First-principles data

Within r2SCAN, SrZn2As2 in P-3m1, #164 (temperature: 300, grain: 50) is found to have a lattice thermal conductivity in its best direction at 300 K by the Boltzmann equation in r2SCAN of 5.77 W/(m K), a mean lattice thermal conductivity with one isotope of each element at 300 K by the Boltzmann equation in r2SCAN of 5.00 W/(m K), a share of the heat-carrying phonons' scattering that is by four-phonon collisions at 300 K by the Boltzmann equation in r2SCAN of 7 %, a free path beyond which half of the heat is carried at 300 K by the Boltzmann equation in r2SCAN of 45.5 nm and a share of the lattice thermal conductivity in r2SCAN at 300 K that is left in grains of 50 nm of 55 %. Within r2SCAN, Li3VO4 in P-43m, #215 (temperature: 300) is found to have a lattice thermal conductivity in its best direction at 300 K by the Boltzmann equation in r2SCAN of 19.32 W/(m K), a lattice thermal conductivity in its worst direction at 300 K by the Boltzmann equation in r2SCAN of 19.32 W/(m K), a ratio of the best direction's lattice thermal conductivity to the worst's at 300 K by the Boltzmann equation in r2SCAN of 1.00, a mean lattice thermal conductivity with one isotope of each element at 300 K by the Boltzmann equation in r2SCAN of 19.59 W/(m K), a mean width of the phonons, as a share of their frequency, at 300 K by the Boltzmann equation in r2SCAN of 1.1 % and a share of the lattice thermal conductivity that is tunnelling between modes at 300 K by the Boltzmann equation in r2SCAN of 3 %.